{"compound": "M-type GdTaO₄", "space_group": "C2/c, #15", "system": "(110) surface, 9.6 Å thick film", "method": "DFT-HSE06", "maximum local spin moment [μB]": 6.844}
{"compound": "thoreaulite (Ta₂SnO₆)", "system": "Nb_Sn center, substitution level 1/4", "method": "DFT-HSE06", "remark": "doubtful", "maximum local spin moment [μB]": 1.378}
{"compound": "Rb₂OsF₆", "space_group": "Fm3̄m, #225", "system": "(110) surface, 12.2 Å thick film", "method": "DFT-r2SCAN", "maximum local spin moment [μB]": 1.193}
{"compound": "Cr₂Ag₂SbS₆", "space_group": "C2/m, #12", "system": "(010) surface, 10.7 Å thick film", "method": "HISS", "maximum local spin moment [μB]": 2.952}
{"compound": "AlVNb2O8", "space_group": "Cm", "method": "mBJ", "maximum local spin moment [μB]": 1.746}
{"compound": "GdBi₂O₄Cl", "space_group": "P4/mmm, #123", "system": "ε_biaxial = -3%, strain plane (001)", "method": "DFT-r2SCAN", "maximum local spin moment [μB]": 6.874}
{"compound": "K2RuF2Cl4", "space_group": "C2/m", "method": "DFT-r2SCAN", "maximum local spin moment [μB]": 1.593}
{"compound": "Na2Mn3Cl8", "space_group": "R-3m", "method": "HLE17", "maximum local spin moment [μB]": 4.617}
{"compound": "YFeF₆", "space_group": "C2/m, #12", "method": "DFT-HSE06", "maximum local spin moment [μB]": 4.360}
{"compound": "PuIn", "space_group": "P4/mmm, #123", "system": "(110) surface, 11.0 Å thick film", "method": "PBEsol+SOC", "remark": "doubtful: the cells may be in different spin or electronic states, so their differences needn't come from the stated change", "maximum local spin moment [μB]": 5.091, "maximum absolute local orbital moment [μB]": 2.579}
{"compound": "BiCrF₆", "space_group": "R3̄, #148", "method": "DFT-r2SCAN", "maximum local spin moment [μB]": 2.551}
{"compound": "NaTmS₂O₈", "space_group": "P2₁/m, #11", "system": "(010) surface, 6.9 Å thick film", "method": "DFT-r2SCAN", "maximum local spin moment [μB]": 1.877}
{"compound": "RbCrSe₂", "space_group": "P3̄m1, #164", "system": "(112̄0) surface, 7.6 Å thick film", "method": "DFT-r2SCAN", "maximum local spin moment [μB]": 3.281}
{"compound": "Cs2NiPdC4N4Br2", "space_group": "I4/mmm", "method": "DFT-HSE06", "maximum local spin moment [μB]": 1.607}
{"compound": "YAlO₃", "space_group": "Pnma, #62", "system": "W_Al center, substitution level 1/8", "method": "HISS", "remark": "doubtful: differences from other cells or methods may come from unequal k-meshes, smearings or other settings", "maximum local spin moment [μB]": 1.609}
{"compound": "LiCrBr₄", "space_group": "P2/m, #10", "system": "freestanding sheet, number of layers: 1", "method": "TASK", "maximum local spin moment [μB]": 3.341}
{"compound": "HfZr₂SnSe₈", "space_group": "P3̄m1, #164", "system": "vanadium incorporated on the Hf sublattice, substitution level 1/4", "method": "HSE06+D3(BJ)", "maximum local spin moment [μB]": 1.209}
{"compound": "rhombohedral KNbO₃", "system": "In_Nb center, substitution level 1/7", "method": "AM05", "maximum local spin moment [μB]": 0.138}
{"compound": "LiNd₂O₃H", "space_group": "Immm, #71", "system": "(010) surface, 7.3 Å thick film", "method": "DFT-r2SCAN", "maximum local spin moment [μB]": 2.897}
{"compound": "AlNbO4", "space_group": "P2", "system": "P substituting for O (site 4 of 6), 1 in 24", "method": "DFT-PBEsol", "remark": "doubtful: differences from other cells or methods may come from unequal k-meshes, smearings or other settings", "maximum local spin moment [μB]": 0.372}
{"compound": "Ba₃NiO₄", "space_group": "R3̄c, #167", "method": "rMS-RPBEl", "maximum local spin moment [μB]": 1.341}
{"compound": "Sr2CuGe2O7", "space_group": "P-421m", "system": "(100) surface, 12.4 Å film", "method": "DFT-r2SCAN", "maximum local spin moment [μB]": 0.654}
{"compound": "BaGd₂PdO₅", "space_group": "P4/mbm, #127", "system": "(101) surface, 8.7 Å thick film", "method": "DFT-r2SCAN", "maximum local spin moment [μB]": 6.915}
{"compound": "BaMnF₄", "space_group": "Cmc2₁, #36", "system": "(010) surface, 7.5 Å thick film", "method": "DFT-r2SCAN", "remark": "not the ground state", "maximum local spin moment [μB]": 4.330}
{"compound": "CaMnOS", "space_group": "Cmc2₁, #36", "system": "(100) surface, 5.6 Å thick film", "method": "r2SCAN+rVV10", "remark": "not the ground state", "maximum local spin moment [μB]": 4.045}
{"compound": "Y₂Co₁₂P₇", "space_group": "P6̄, #174", "method": "DFT-HSE06", "maximum local spin moment [μB]": 1.545}
{"compound": "Na₂MnSnSe₄", "space_group": "I4̄, #82", "method": "SOGGA", "remark": "doubtful: it relaxed to a cell whose proportions differ from the given one's by over 8%", "maximum local spin moment [μB]": 4.104}
{"compound": "A-type Gd₂O₃", "system": "(0001) surface, 5.8 Å thick film", "method": "DFT-r2SCAN", "maximum local spin moment [μB]": 6.752}
{"compound": "Fr₂TlRhF₆", "space_group": "Fm3̄m, #225", "system": "Zn_Tl center, substitution level 1/4", "method": "DFT-HSE06", "maximum local spin moment [μB]": 0.422, "computed E_LUMO − E_HOMO [eV]": 0.721}
{"compound": "Fe₂Nb₂O₇", "space_group": "C2/m, #12", "method": "r2SCAN+rVV10", "maximum local spin moment [μB]": 3.554}
{"compound": "NbCoAl", "space_group": "I4mm, #107", "system": "Mn_Nb center, substitution level 1/9", "method": "DFT-r2SCAN", "remark": "doubtful", "maximum local spin moment [μB]": 3.693}
{"compound": "SnNi₂S₃", "space_group": "P3̄m1, #164", "method": "DFT-HSE06", "remark": "doubtful", "maximum local spin moment [μB]": 1.526}